Calculated properties

CsRbSiTe3 (space group #12), B-on-Si substitution (BSi) / r2SCAN+rVV10, against HSE06's band edges / defect's donor level, below the conduction-band bottom 1.29 eV / defect's acceptor level, above the valence-band top 0.88 eV / defect's deepest level, from the nearer band edge 0.78 eV
Sb2P2TeO8(PO4)2(P2O7) (space group #148) / r2SCAN+rVV10 / density 3.86 g/cm³ / energy above competing phases 49 meV/atom / cohesive energy 4.87 eV/atom